Computed values

detailed balance with unit sticking on rev-vdW-DF2 run on CH3NCH2 on Si-terminated tetragonal MoSi2(112) (remark: this method missed its lab check on binding energies) finished: log10 k_des(200 °C) in s⁻¹ = 1.2, log10 k_des(300 °C) in s⁻¹ = 4.1, log10 k_des(400 °C) in s⁻¹ = 6.1
detailed balance with unit sticking on optB88-vdW//rev-vdW-DF2 run on SiH2I2/Mo(111) (remark: the same calculation in rev-vdW-DF2 missed its lab check on binding energies; some starts fell apart, so it may be short-lived) finished: log10 k_des(200 °C) in s⁻¹ = 2.3, log10 k_des(300 °C) in s⁻¹ = 4.7, log10 k_des(400 °C) in s⁻¹ = 6.3
detailed balance with unit sticking on rev-vdW-DF2 run on Ru(dmpd)2 adsorbed on Ru(0001), dmpd: 2,4-dimethylpentadienyl (remark: this method missed its lab check on binding energies) finished: log10 k_des(200 °C) in s⁻¹ = 5.7, log10 k_des(300 °C) in s⁻¹ = 7.8, log10 k_des(400 °C) in s⁻¹ = 9.3
detailed balance with unit sticking on r2SCAN+rVV10//rev-vdW-DF2 run on CH3CH2CH2CH3* on Si-terminated TiSi2(021) (C49 phase, cell with a < c < b) (remark: the same calculation in rev-vdW-DF2 missed its lab check on binding energies) finished: log10 k_des(200 °C) in s⁻¹ = 12.2, log10 k_des(300 °C) in s⁻¹ = 12.7, log10 k_des(400 °C) in s⁻¹ = 13.0
detailed balance with unit sticking on r2SCAN+rVV10//rev-vdW-DF2 run on Al(CH3CH(CH2)CH3)2(CH3) adsorbed on Al-terminated γ-TiAl(110) (remark: the same calculation in rev-vdW-DF2 missed its lab check on binding energies; the slab's lower magnetic state isn't used) finished: log10 k_des(200 °C) in s⁻¹ = 5.6, log10 k_des(300 °C) in s⁻¹ = 8.1, log10 k_des(400 °C) in s⁻¹ = 9.8